Calculations on tetragonal LaCuGe₂Si (I4mm) with PBEsol yield a ΔEf of -0.50 eV/atom.

Calculations on monoclinic SrCa₅S₆ (C2/m) with PBEsol (remark: doubtful) yield a CBM effective mass of 0.40 mₑ.